We ran r²SCAN on CsYIr4Ge2Si2 (P4/mmm) and found that its V/N is 20.7 A^3/atom.
We ran r2SCAN+rVV10 on La5Te3 (P63/mcm, no. 193) and found that its V/N is 32.1 A^3/atom.
When ZnBe3Te4 (I-42m, no. 121) is calculated with r2SCAN+rVV10, the V/N is 23.8 A^3/atom.
When Sc4CO3 (Pm-3m, no. 221) is calculated with r²SCAN, the V/N is 11.4 A^3/atom.
When NaLiCaBr4 (Pnma) is calculated with r²SCAN, the V/N is 29.2 A^3/atom.
When Li2TiN2 (P-3m1, no. 164) is calculated with r²SCAN, the V/N is 8.8 A^3/atom.
When LaCu16Zn7AlGe7S32 (Cm) is calculated with B3LYP, the V/N is 20.3 A^3/atom.
When Fe6AlGe (Pmmn, no. 59) is calculated with r²SCAN, the V/N is 12.1 A^3/atom.
When Ta7C6Bi2 (P-3m1, no. 164) is calculated with r²SCAN, the V/N is 14.2 A^3/atom.
When CsNa2Th4Mg6P6N4F (I4/mmm, no. 139) is calculated with r²SCAN, the V/N is 20.3 A^3/atom.
When Ac5OsS4 (C2/m, no. 12) is calculated with r²SCAN, the V/N is 29.4 A^3/atom.
We ran r²SCAN on Cs2PbHf2O6 (P21/c) and found that its V/N is 19.0 A^3/atom.
We ran r²SCAN on Sc3Ti3N5 (R3m, no. 160) and found that its V/N is 11.2 A^3/atom.
We ran r²SCAN on NbVO5 (Pnma) and found that its V/N is 13.6 A^3/atom.
We ran r2SCAN-L on NiCu12Ga3 (Im-3m, no. 229) and found that its V/N is 12.1 A^3/atom.
When Hf3GaC2 (P63/mmc, no. 194) is calculated with r²SCAN, the V/N is 15.0 A^3/atom.